Calculated properties

formula  space group  theory  E_surf [J/m²]
Zr2N(301)  P4_2/mnm  r²SCAN  2.21
molybdenum sulfide selenide(0001)  P-3m1  r2SCAN+D4  0.15